Simulation summary

Crystal; Symmetry; Case; Method; Remark; Result
IrAuCu2; R3m; -; HISS; -; "density of states within about 0.2 eV of the Fermi level 0.439 states/eV per atom; mean Fermi velocity 6.471 10⁵ m/s"
monoclinic AlCu; P2/m, monoclinic; -; r²SCAN; -; "density of states within about 0.2 eV of the Fermi level 0.302 states/eV per atom; Drude plasma energy (mean over directions) 6.827 eV; resistivity times mean free path, ρλ (mean over directions) 10.41 10⁻¹⁶ Ω m²"
CaYNi2; P4/mmm; -; HSE06; -; "density of states within about 0.2 eV of the Fermi level 0.486 states/eV per atom; mean Fermi velocity 5.229 10⁵ m/s"
Au4SnSiBi4; Pm; -0.75% biaxial strain in the (001) plane; HSE06; -; "density of states within about 0.2 eV of the Fermi level 0.301 states/eV per atom; energy relative to the unstrained cell 0.618 meV/atom; mean in-plane stress, positive in tension -0.513 GPa"
ZrTiBSe; R3m; -; AM05; -; "density of states within about 0.2 eV of the Fermi level 0.494 states/eV per atom; mean Fermi velocity 3.631 10⁵ m/s"
hexagonal InZnTi4O2; P-6m2, hexagonal; under biaxial strain of -1.2% in the (10-10) plane; r²SCAN; -; "density of states within about 0.2 eV of the Fermi level 0.648 states/eV per atom; energy relative to the unstrained cell 3.149 meV/atom; mean in-plane stress, positive in tension -3.223 GPa"
hexagonal RhScGe; P-62m, hexagonal; -; TASK; -; density of states within about 0.2 eV of the Fermi level 0.328 states/eV per atom
orthorhombic InCu2BaS4; I222, orthorhombic; -; PBEsol; -; "density of states within about 0.2 eV of the Fermi level 0.388 states/eV per atom; shear modulus (Hill average) 22.13 GPa; Young's modulus (Hill average) 59.38 GPa; Poisson's ratio (Hill average) 0.342; longitudinal speed of sound in a polycrystal 4.328 km/s; transverse speed of sound in a polycrystal 2.122 km/s"
tetragonal CdPb2SSe2; I4mm, tetragonal; -; PBEsol; -; density of states within about 0.2 eV of the Fermi level 0.074 states/eV per atom
hexagonal Al3Cu2Sr; P6/mmm, hexagonal; -; r²SCAN; -; density of states within about 0.2 eV of the Fermi level 0.293 states/eV per atom
Hf4RhCu; P4/mmm; on the lattice of Hf4RhAu; LDA+SOC; -; density of states within about 0.2 eV of the Fermi level 0.619 states/eV per atom
orthorhombic HfWSi2; Imm2, orthorhombic; -; HSE06; -; "density of states within about 0.2 eV of the Fermi level 0.309 states/eV per atom; mean Fermi velocity 5.927 10⁵ m/s"
Ti4Ga2CN; P-3m1; -; optB88-vdW; doubtful: the average over energy may be far from the value at the Fermi level itself, and can even change the other way; density of states within about 0.2 eV of the Fermi level 0.429 states/eV per atom
tetragonal Ni2PdHfGe2; P4mm, tetragonal; under biaxial strain of +1% in the (001) plane; LDA; -; "density of states within about 0.2 eV of the Fermi level 0.956 states/eV per atom; energy relative to the unstrained cell 1.017 meV/atom; mean in-plane stress, positive in tension 1.337 GPa"
cubic chromium monocarbide; Fm-3m, cubic; -; optB88-vdW; -; "density of states within about 0.2 eV of the Fermi level 0.989 states/eV per atom; mean Fermi velocity 2.533 10⁵ m/s; spin polarisation near the Fermi level 52.56 %; largest spin moment on one atom 1.378 μB"
orthorhombic Co2MoW3; Fmm2, orthorhombic; -; PBEsol; -; "density of states within about 0.2 eV of the Fermi level 0.872 states/eV per atom; shear modulus (Hill average) 149.3 GPa; Young's modulus (Hill average) 386.7 GPa; Drude plasma energy (mean over directions) 3.678 eV; resistivity times mean free path, ρλ (mean over directions) 10.59 10⁻¹⁶ Ω m²; Poisson's ratio (Hill average) 0.295"
tetragonal RuSrBa2O6; I4/m, tetragonal; -; LDA; not the ground state; "density of states within about 0.2 eV of the Fermi level 0.602 states/eV per atom; spin polarisation near the Fermi level 71.41 %; largest spin moment on one atom 1.116 μB"
BaLaAu2Sn2; P-3m1; +1.5% uniaxial strain along [0001]; TPSS; -; "density of states within about 0.2 eV of the Fermi level 0.476 states/eV per atom; energy relative to the unstrained cell 0.603 meV/atom; uniaxial stress, positive in tension 0.584 GPa"
SrPdGa; P-6m2; -; r2SCAN+SOC; -; density of states within about 0.2 eV of the Fermi level 0.637 states/eV per atom
hexagonal PdAg5; P-62m, hexagonal; lattice parameters set to Ag5In values; PBEsol; -; density of states within about 0.2 eV of the Fermi level 0.298 states/eV per atom
orthorhombic AlNiMo; Imma, orthorhombic; -; optB86b-vdW; -; density of states within about 0.2 eV of the Fermi level 0.574 states/eV per atom
orthorhombic Ni5Mn; Cmmm, orthorhombic; -; LDA; -; "density of states within about 0.2 eV of the Fermi level 1.403 states/eV per atom; spin polarisation near the Fermi level -15.25 %; largest spin moment on one atom 2.932 μB"
orthorhombic AgWNbTi; Pmmm, orthorhombic; lattice parameters set to TiNbWRu values; AM05; -; "density of states within about 0.2 eV of the Fermi level 0.806 states/eV per atom; mean Fermi velocity 4.075 10⁵ m/s"
MnNiGa; I4mm; -; PBEsol; -; "density of states within about 0.2 eV of the Fermi level 0.718 states/eV per atom; mean Fermi velocity 3.040 10⁵ m/s; spin polarisation near the Fermi level -11.70 %; shear modulus (Hill average) 68.59 GPa; Young's modulus (Hill average) 179.5 GPa; elastic constant C11 238.2 GPa"